Simulation summary

When a neutral molybdenum antisite on the tungsten site (MoW) in TaWMo2N4 (tantalum tungsten molybdenum nitride) (P3m1) (32-atom cell, from the pure elements) is calculated with PET-OMAD-S (machine-learned potential), the formation energy is -0.6 eV. We ran PET-OMat-S+D3(BJ) (machine-learned potential) on a neutral tungsten antisite on the molybdenum site (WMo) (site 3 of 3) in ordered W0.25Mo0.75S2 (Pmm2) (24-atom cell, from the pure elements) and found that its formation energy is 0.2 eV. When a neutral sodium antisite on the sulfur site (NaS) (site 1 of 2) in KNa5S6 (potassium sodium sulfide) (Amm2) (36-atom cell, from the pure elements) is calculated with WC (remark: doubtful: it includes the strain energy of another functional's geometry), the formation energy is 0.1 eV. When a neutral vacant indium site (VIn) in ScCu3In2O6 (scandium copper indium oxide) (C2/m) (36-atom cell, from the pure elements) is calculated with DFT-r2SCAN (remark: doubtful: it includes the strain energy of another functional's geometry), the formation energy is 5.3 eV. We ran DFT-PBE on a neutral vacant oxygen site (VO) (site 3 of 4) in ordered Sn0.5Ge0.25Si0.25O2 (Cmm2) (24-atom cell, from the pure elements) and found that its formation energy is 3.4 eV. We ran PET-OMat-S (machine-learned potential) on a neutral vacant tungsten site (VW) in ordered W0.5Mo0.5STe (P3m1) (24-atom cell, from the pure elements) (remark: doubtful: it includes the strain energy of another functional's geometry) and found that its formation energy is 2.9 eV. We ran PBEsol+D3 on a neutral zinc self-interstitial (Zn_i) in Zn2Cd4S3Se3 (P3m1) (36-atom cell, from the pure elements) (remark: doubtful: it includes the strain energy of another functional's geometry) and found that its formation energy is 1.7 eV. We ran SCAN on a neutral vacant niobium site (VNb) in YNbO4 (yttrium niobium oxide) (P21) (24-atom cell, from the pure elements) (remark: doubtful: it includes the strain energy of another functional's geometry) and found that its formation energy is 15.3 eV.